compound, space group, theory, energy of formation [eV per atom]
Au3CsSe2, "P-3m1, No. 164", rev-vdW-DF2, -0.42